Calculations on a neutral palladium antisite on the platinum site in orthorhombic Cu3Pd4Pt (#51) (32-atom cell, from the pure elements) with HSE06 hybrid DFT (remark: doubtful: it includes the strain energy of another functional's geometry) yield a formation enthalpy of 0.06 eV.